Computed values

- 4H-SiC (P63mc), Si-site P paired with the H interstitial (P_Si–H_i), 4H polytype, charge 0, Cs symmetry, local vibrational mode: the 5th highest of 5, mostly of atoms other than the defect's H and P, in a phonon gap: r²SCAN fraction of the mode's kinetic energy on a C atom 1.98 Å from the defect's P atom 0.61, modal KE fraction (nearby Si, higher value of 2) 0.06, fraction of the mode's kinetic energy on a nearby Si atom (smaller contribution of 2 such atoms) 0.06